According to rev-vdW-DF2, Nb3GaAl2N8 [Pm] has an excess enthalpy over a mechanical mixture of Pm Ga3Nb3N8 and Pm Al3Nb3N8 of -0.663 meV/atom.